PBEsol (partly with r2SCAN force constants) + T-matrix run on BN (F-43m, #216), C_{B}, uncharged, spin magnetic moment 1 μB (remark: not checked against measurements; leaves out scattering by the defect's spin or reorientation) finished: lowest phonon scattering resonance frequency (sharp or broad) from phase-shift analysis = 22 THz
HSE06 (partly with r2SCAN force constants) + T-matrix run on α-Ga2O3 (R-3c, #167), Zn_{Ga}, charge state +1, 2 unpaired electrons (remark: not checked against measurements; the defect's scattering is probably a little low; a charged defect's resonance can depend on the cell's size; leaves out scattering by the defect's spin or reorientation; the change in the bonds probably reaches beyond the atoms calculated) finished: lowest phonon scattering resonance frequency (sharp or broad) from phase-shift analysis = 3.3 THz